Calculated properties

Task: estimate the transition-state theory on rev-vdW-DF2//r2SCAN+rVV10 result for the reaction Zr(NMe2)4 → Zr(NMe2)3* + NMe2* (Zr(NMe2)4 = tetrakis(dimethylamido)zirconium) at a full inhibitor layer of butanethiol (bound by BuSH → C4H9S* + ½ H2; 6.1 per nm²) on bare W(110) surface (1.48 nm² slab cell, gas phase at 10 Pa) (remark: not checked against measurements; a surface atom is drawn up, over an unknown barrier; from a constrained structure, not a true saddle; with estimated vibrations).
Answer: base-10 logarithm of the unimolecular rate constant from the adsorbed state in s⁻¹ at 250 °C -74.8

Q: What does transition-state theory on rev-vdW-DF2//r2SCAN+rVV10 give for the reaction Ru(dmbd)(CO)3 → Ru(dmbd)(CO)2* + CO (Ru(dmbd)(CO)3 = tricarbonyl(2,3-dimethylbutadiene)ruthenium) on Cl-covered m-HfO2(-111) (terminal: 2.3 nm⁻², bridging: 6.9 nm⁻²) (1.31 nm² slab cell, gas phase at 10 Pa) (remark: this method missed its lab check on sticking probabilities; includes the strain of a crowded layer)?
A: The kB T² d ln k/dT for the reaction from the adsorbed state at 250 °C is 1.66 eV, the base-10 logarithm of the unimolecular rate constant from the adsorbed state in s⁻¹ at 250 °C is -2.0, the lg(k_rev/s⁻¹), T = 250 °C is 9.1 and the log10 of the probability of reaction per gas-surface collision at 250 °C is -16.2.

Q: What does optB88-vdW//r2SCAN+rVV10 give for the reaction Ru(acac)2(CO)2 → Ru(acac)(CO)2* + acac* (Ru(acac)2(CO)2 = bis(acetylacetonato)dicarbonylruthenium) on bare Co(0001) (1.47 nm² cell) (remark: not checked against measurements)?
A: The energy of the adsorbed products relative to the separated reactants, with surface annealing is -2.51 eV.

Q: What does transition-state theory on optB88-vdW//r2SCAN+rVV10 give for SiH3(NSi2H6) adsorbed on a full inhibitor layer of butanethiol (bound by BuSH → C4H9S* + ½ H2; 5.6 per nm²), less one molecule per cell, on pristine (100) surface of TiN (1.78 nm² surface unit cell) (remark: not checked against measurements; its electronic state is in doubt; the reference layer relaxed to a lower form; with estimated vibrations)?
A: The decadic logarithm of the molecular desorption rate constant in s⁻¹ at 150 °C is 10.7, the decadic logarithm of the molecular desorption rate constant in s⁻¹ at 250 °C is 11.7 and the decadic logarithm of the molecular desorption rate constant in s⁻¹ at 350 °C is 12.4.

Q: What does transition-state theory on rev-vdW-DF2//r2SCAN+rVV10 give for the reaction SiC5H14N* → SiC4H12N* + CH* + H* at a full inhibitor layer of (dimethylamino)trimethylsilane (bound by SiMe3(NMe2) → SiC5H14N* + ½ H2; 1.9 per nm²) on bare Ir(111) surface (1.59 nm² surface unit cell) (remark: r2SCAN+rVV10 missed its lab check on layers' densities and losses; other bonds change too; the products may lie far above their lowest places; with estimated vibrations)?
A: The lg(k_rev/s⁻¹), T = 250 °C is -1.1.

Task: estimate the optB88-vdW//r2SCAN+rVV10 result for the reaction [C6H6N]* + HfCl4 → Cl* + [C6H6N]HfCl3 at a full inhibitor layer of aniline (bound by aniline + OH* → C6H6N* + H2O; 4.9 per nm²), less one molecule per cell, on wurtzite-phase ZnO(0001) hydroxylated to a coverage of 5.6 bridge-bonded OH per nm² (1.44 nm² surface unit cell) (remark: not checked against measurements; from a constrained structure, not a true saddle; the constraint may raise the top; the polar slab has an unscreened field).
Answer: transition-state energy referenced to the reactants at infinite separation 0.61 eV and activation energy Ea referenced to the adsorbed state 1.33 eV

Task: estimate the HSE06-D3(BJ)//r2SCAN+rVV10 result for the reaction O-H* + MoO2Cl2 → O-MoO2Cl* + HCl at a full inhibitor layer of benzoic acid (bound by PhCOOH + OH* → C7H5O2* + H2O; 3.4 per nm²) on non-crystalline SiO2 with 4.1 surface OH groups per square nanometer (1.45 nm² surface unit cell) (remark: not checked against measurements; one patch of a glass that a learned potential made; the slab has a lower form).
Answer: transition-state energy referenced to the reactants at infinite separation 1.17 eV, activation energy Ea referenced to the adsorbed state 1.74 eV, reaction energy with the products still adsorbed, referenced to the separated reactants 1.07 eV and ΔE, separated reactants → separated products 0.68 eV

Task: estimate the transition-state theory on rev-vdW-DF2//r2SCAN+rVV10 result for bis(ethylcyclopentadienyl)ruthenium adsorbed on a full inhibitor layer of imidazole (bound by imidazole → C3H3N2* + ½ H2; 4.4 per nm²), less one molecule per cell, on bare Ru(0001) surface (1.57 nm² slab cell, gas phase at 10 Pa) (remark: not checked against measurements; with estimated vibrations).
Answer: base-10 logarithm of the equilibrium fractional coverage of the intact adsorbate at 250 °C, without reactions -7.5

Q: What does rev-vdW-DF2//r2SCAN+rVV10 give for the reaction MoOCl4 → MoCl4* + O* on bare Rh(111) surface (0.99 nm² surface unit cell) (remark: not checked against measurements; its electronic state is in doubt; r2SCAN+rVV10's magnetism here may be an artefact)?
A: The energy of the adsorbed products relative to the separated reactants, with surface annealing is -2.86 eV.

Task: estimate the rev-vdW-DF2//r2SCAN+rVV10 result for the reaction HfCp(NMe2)3 → Hf(NMe2)3* + C5H5* (with further changes of bonds; HfCp(NMe2)3 = (cyclopentadienyl)tris(dimethylamido)hafnium) on bare NiSi(010), in the setting Pnma, whose b is the shortest axis (1.13 nm² cell) (remark: not checked against measurements; other bonds change too; the slab has a lower form).
Answer: reaction energy with the products still adsorbed, referenced to the separated reactants -1.91 eV

Task: estimate the transition-state theory on rev-vdW-DF2//r2SCAN+rVV10 result for the reaction EtOH → OEt* + H* (by O-H scission; EtOH = ethanol) on wurtzite CoO(0001) with 5.7 bridging OH per nm² (a model of cobalt's native oxide) (1.40 nm² cell, gas at 10 Pa) (remark: this method missed its lab check on sticking probabilities; includes a rearrangement of the surface; no saddle was found; the product can fall back, so it assumes a further step that takes 1 s; this method nearly closes the oxide's gap).
Answer: log10 of net reaction events per site per second at 150 °C, disregarding competing reactions 1.4, log10 of net reaction events per site per second at 250 °C, disregarding competing reactions -1.4, log10 of net reaction events per site per second at 350 °C, disregarding competing reactions -3.3 and log10 of net reaction events per site per second at 450 °C, disregarding competing reactions -4.7

Q: What does optB88-vdW//r2SCAN+rVV10 give for the reaction Ge-H* + PH2(tBu) → Ge-PH(tBu)* + H2 (PH2(tBu) = (tert-butyl)phosphine) on Ge(100)-(2×1), with one H on each dimer atom (1.28 nm² cell) (remark: not checked against measurements)?
A: The reaction energy with the products still adsorbed, referenced to the separated reactants is -0.69 eV, the ΔE, separated reactants → separated products is -0.62 eV and the product desorption energy is 0.06 eV.